Calculated properties

Compound & Space group & Functional & Result \\
\hline
RuW2Te4 & P1 & r2SCAN+rVV10 & compression modulus 48 GPa \\
PaCu$_5$ & F$\bar{4}$3m, No. 216 & r2SCAN shifted to the HSE06 gap & direct contribution to the absorption coefficient at 589 nm 61 per μm; limiting efficiency of a 0.5-micrometre-thick solar cell based on the direct absorption spectrum 5.9 % \\
NaY$_3$F$_{10}$ & Fm$\bar{3}$m, No. 225 & r2SCAN & average QTAIM atomic volume of Na 11.2 Å^3; average QTAIM atomic volume of Y 11.6 Å^3; average QTAIM atomic volume of F 14.3 Å^3 \\
Y$_6$Fe$_2$Sb & Immm, No. 71 & r2SCAN & Bader partial charge averaged over Y sites 1.05 e; Bader partial charge averaged over Fe sites -2.04 e; Bader partial charge averaged over Sb sites -2.22 e \\
SrMg14CoO16 & Pmmm & r2SCAN+U & hole effective mass along a 2.8 m_0; hole effective mass along [010] 10 m_0 \\
Ti2Ag3 & P4/nmm & r2SCAN & Bader partial charge averaged over Ti sites 1.06 e; Bader partial charge averaged over Ag sites -0.70 e \\
LiTlPdO$_4$ & Imma, No. 74 & r2SCAN & minimum Li–O interatomic distance 1.89 Å; minimum Pd–O interatomic distance 2.01 Å; minimum Tl–O interatomic distance 2.25 Å \\
Rb$_4$FeSbCl$_{12}$ & P4/mmm, No. 123 & HSE06 & calculated VBM–CBM gap 1.79 eV \\
CrAu$_6$Ga & Fmmm, No. 69 & r2SCAN & minimum Au–Ga interatomic distance 2.78 Å; minimum Cr–Au interatomic distance 2.78 Å; shortest Au–Au distance 2.85 Å \\
Ti$_2$TaSe$_6$ & P$\bar{3}$1m, No. 162 & r2SCAN+rVV10 & interband ε$_2$ averaged over 800–2500 nm 13 \\
Y$_2$NiRhGa$_4$ & Amm2, No. 38 & r2SCAN & lightness (L*) 78; a* 3; CIELAB b* (+ yellow, − blue) 7; C*$_{ab}$ 8 \\
Y4Pd12In & Im-3m & r2SCAN & single-crystal elastic constant C11 174 GPa; single-crystal elastic constant C12 114 GPa; single-crystal elastic constant C44 28.7 GPa \\
C$_{10}$H$_{14}$B$_2$CdCl$_4$N$_2$O$_4$ & P$\bar{1}$, No. 2 & r2SCAN+rVV10 & Bader partial charge averaged over N sites -1.36 e; Bader partial charge averaged over H sites 0.34 e; Bader partial charge averaged over Cd sites 1.23 e; Bader partial charge averaged over B sites 2.31 e; Bader partial charge averaged over C sites 0.07 e; Bader partial charge averaged over O sites -1.45 e \\
YHf$_5$N$_6$ & C2/m, No. 12 & r2SCAN & absorption cross section per unit volume of a small sphere in water from 400 to 700 nm 70 μm²/μm³; absorption cross section per unit volume of a small sphere in water from 700 to 1350 nm 0.69 μm²/μm³ \\
Ti$_3$SbN & Cmcm, No. 63 & r2SCAN & ε$_2$^inter(3 eV) 12; ε$_2$^inter(5 eV) 11 \\
Hf$_2$ZrB$_6$ & P6/mmm, No. 191 & r2SCAN & ε$_2$^inter(0.5 eV) 17; ε$_2$^inter(0.75 eV) 22; ε$_2$^inter(1 eV) 26; ε$_2$^inter(1.25 eV) 27; ε$_2$^inter(1.5 eV) 26; ε$_2$^inter(2 eV) 21 \\
Mn3RuN & Pmmm & r2SCAN & abs(C$_Q$) for N 0.140 MHz; highest nuclear quadrupole resonance frequency of nitrogen 0.115 MHz \\
TbNiGe$_2$ & Cmcm, No. 63 & r2SCAN & terbium 5d occupation number per atom 2.2; occupied Tb 5d band center relative to the Fermi level -2.90 eV; nickel 3d occupation number per atom 8.9; occupied Ni 3d band center relative to the Fermi level -2.43 eV; germanium 4s occupation number per atom 1.4; occupied Ge 4s band center relative to the Fermi level -9.28 eV \\
MoFeCo6 & P4/mmm & r2SCAN & spectral position of the reflectivity minimum 420 nm; reflectance at the dip 63 % \\
Na$_3$PaPu$_3$Se$_8$ & R$\bar{3}$m, No. 166 & r2SCAN+rVV10 & minimum Pa–Se interatomic distance 2.86 Å; minimum Pu–Se interatomic distance 2.92 Å; minimum Na–Se interatomic distance 3.02 Å \\
GaZrMoO6 & P42nm & r2SCAN+U & cell volume per atom 11.3 Å^3/atom \\
Cs$_3$Cd$_2$F$_7$ & I4/mmm, No. 139 & r2SCAN & cell volume per atom 19.8 Å^3/atom \\
Mn$_3$Ta$_2$S$_8$ & Pbam, No. 55 & r2SCAN & single-crystal elastic constant C11 31.0 GPa; single-crystal elastic constant C12 13.7 GPa; single-crystal elastic constant C13 9.6 GPa; single-crystal elastic constant C22 46.7 GPa; single-crystal elastic constant C23 14.9 GPa; single-crystal elastic constant C33 148 GPa \\
VWRh6 & P-6m2 & r2SCAN & V 3d partial density of states at the Fermi level per eV per V atom 0.46; W 5d partial density of states at the Fermi level per eV per W atom 0.27; Rh 4d partial density of states at the Fermi level per eV per Rh atom 0.61 \\